Crystal, Space group, Method, Result
Ba4Re2O9(BO3), Cm, DFT-r2SCAN, distance between the nearest boron and oxygen atoms 1.38 Å; distance between the nearest rhenium and oxygen atoms 1.76 Å; distance between the nearest barium and oxygen atoms 2.66 Å
BaLaIn4, F-43m, DFT-r2SCAN, nearest-neighbour In–In distance 3.12 Å; distance between the nearest barium and indium atoms 3.67 Å; distance between the nearest lanthanum and indium atoms 3.67 Å
La₇Pt₂Ag₂, "Imm2, no. 44", DFT-r2SCAN, distance between the nearest lanthanum and platinum atoms 2.99 Å; distance between the nearest lanthanum and silver atoms 3.16 Å
Ba₂IrAuGe, "P4/nmm, no. 129", DFT-r2SCAN, distance between the nearest iridium and germanium atoms 2.51 Å; distance between the nearest barium and gold atoms 3.12 Å; distance between the nearest barium and germanium atoms 3.43 Å
Cs2KMn(CN)6, P21/c, DFT-r2SCAN, distance between the nearest carbon and nitrogen atoms 1.16 Å; distance between the nearest manganese and carbon atoms 1.96 Å; distance between the nearest potassium and nitrogen atoms 2.81 Å; distance between the nearest cesium and nitrogen atoms 3.23 Å
Na₂Ni₃O₇, "P1̄, no. 2", r2SCAN+U, distance between the nearest nickel and oxygen atoms 1.81 Å; distance between the nearest sodium and oxygen atoms 2.24 Å
CsLaCdBr₆, "P3̄1c, no. 163", r2SCAN+rVV10, distance between the nearest cadmium and bromine atoms 2.79 Å; distance between the nearest lanthanum and bromine atoms 2.95 Å; distance between the nearest cesium and bromine atoms 3.56 Å
Rb₃AgNi₂Cl₉, "P3̄m1, no. 164", r2SCAN+U, distance between the nearest nickel and chlorine atoms 2.39 Å; distance between the nearest silver and chlorine atoms 2.58 Å; distance between the nearest rubidium and chlorine atoms 3.49 Å